Calculated properties

crystal  symmetry  observed  method  result
CaF₄OTi  P2₁/c  -  r2SCAN  calculated density 3.02 g/cc; atomization energy per atom 5.72 eV per atom
P₂Si₃  C2/m  -  r2SCAN  calculated density 2.10 g/cc; atomization energy per atom 4.23 eV per atom
Li₂MgPt  Fm3̄m  -  PBE  calculated density 6.56 g/cc; energy relative to competing phases 64 meV per atom; atomization energy per atom 3.03 eV per atom; electronic density of states at the Fermi level N(E_F) 0.33 per eV per atom
PPaRh  P6̄m2  -  r2SCAN  calculated density 11.15 g/cc; energy relative to competing phases -76 meV per atom; atomization energy per atom 6.33 eV per atom; electronic density of states at the Fermi level N(E_F) 0.73 per eV per atom
NaSnAs  P63mc  -  r²SCAN+rVV10  calculated density 4.47 g/cc; energy relative to competing phases -23 meV per atom; atomization energy per atom 2.97 eV per atom
BaCaF₆  P2/m  -  r²SCAN+rVV10  calculated density 4.36 g/cc; energy relative to competing phases 109 meV per atom; atomization energy per atom 4.33 eV per atom
InSnSeCl  Pmn21  -  optB86b-vdW  calculated density 5.24 g/cc
Ca₂HN  R3̄m  -  r2SCAN  calculated density 2.48 g/cc; energy relative to competing phases -49 meV per atom; atomization energy per atom 3.77 eV per atom
HfN  P6₃/mmc  HfN (Fm-3m): density 13.7 g/cm³; HfN (cubic, Fm-3m): cohesive energy 7.57 eV per atom (atomization energy from thermochemical data at 298 K)  r2SCAN  calculated density 13.55 g/cc; atomization energy per atom 7.34 eV per atom; electronic density of states at the Fermi level N(E_F) 0.167 per eV per atom
InRh₂Sc  P4/mmm  -  r2SCAN  calculated density 9.23 g/cc; energy relative to competing phases 78 meV per atom; atomization energy per atom 5.18 eV per atom; electronic density of states at the Fermi level N(E_F) 0.42 per eV per atom
GeMgPt  F4̄3m  -  PBE  calculated density 8.53 g/cc; energy relative to competing phases 40 meV per atom; atomization energy per atom 4.17 eV per atom; electronic density of states at the Fermi level N(E_F) 0.46 per eV per atom
gamma-InSe  R3m  density 5.53 g/cm³ (rhombohedral)  r²SCAN+rVV10  calculated density 5.47 g/cc; energy relative to competing phases -42 meV per atom; atomization energy per atom 3.33 eV per atom